Calculated properties

| Compound | Space group | Functional | Remark | ΔH_mix relative to LiGaSe2 (P-4m2) and LiAlSe2 (P-4m2) [meV atom⁻¹] |
|---|---|---|---|---|
| Li4AlGa3Se8 | I-4m2, No. 119 | MS-B86bl | doubtful: it includes the strain energy of another functional's geometry | 0.433 |